Calculated properties

[PBEsol] CuAl2-type CrSb2 (space group I4/mcm, No. 140), spins alternating (100) planes: density = 8.589 g/cm³, mean distance to the nearest neighbour = 2.777 Å; vs experiment: CrSb2 (loellingite, Pnnm): density = 7.25 g/cm³ (80 K)